| compound | system | functional | remark | most-stable-site segregation energy, bulk CoSi$_2$ same-site reference, negative when bound [eV] |
|---|---|---|---|---|
| substitutional Ag on Co sites at the Σ11 (113)[1$\bar{1}$0] STGB in fluorite CoSi$_2$ | 1.07 solute atoms per nm² | RPBE | not checked against measurements | -0.79 |